DFT results

RbTlS (space group P3m1); DFT-r2SCAN; relative permittivity εr (electronic contribution, averaged over directions) 5.050; orientationally averaged refractive index in the long-wavelength limit 2.247
CuIn₃Sb₂Te₂ (space group P4̄m2, No. 115), uniaxial [100] strain of -2%; BEEF-vdW; E_strain 2.059 meV atom⁻¹; uniaxial normal stress (compression negative) -0.968 GPa
Y₃LiAl₂ (space group P4/mmm, No. 123); DFT-r2SCAN; lowest zone-centre optic mode frequency (negative when imaginary) 83.46 cm⁻¹
Cd2Ge2AsP2Sb (space group C2); DFT-r2SCAN; lowest zone-centre optic mode frequency (negative when imaginary) 50.45 cm⁻¹
Co₄SiGe (space group Imma, No. 74); DFT-r2SCAN; magnetic moment per atom 0.67 μB/atom
L12 Pt₃Al, uniaxial [111] strain of -0.75%; MEAM (force field); V/N 14.5 Å³/atom
MgZn₅S₄Se₂ (space group P3m1, No. 156), biaxial ε∥ = -1%, (0001) plane; DFT-r2SCAN; static dielectric constant ε0 8.3
YTiWIr₂ (space group I4̄m2, No. 119); HSE12; calculated band gap 0.00 eV
PdCuAl₂ (space group P4/mmm, No. 123); optB88-vdW; density of states within about 0.2 eV of the Fermi energy 0.200 states/eV per atom; Fermi-surface average of vF 11.53 10⁵ m/s
LaCo (space group Cmcm, No. 63); DFT-r2SCAN; magnetic moment per atom 0.26 μB/atom
Zn₅CdTe₅Se (space group Cm, No. 8); DFT-HSE06; ΔHf -0.63 eV atom⁻¹
Zn₂Mg₂SeTe₃ (space group R3m, No. 160); DD-RSH-CAM; calculated Eg^dir 2.961 eV